With DFT (r2SCAN), we obtain for Hf$_3$C$_2$N [No. 164] a shear modulus G of 202 GPa and a Young's modulus of 479 GPa.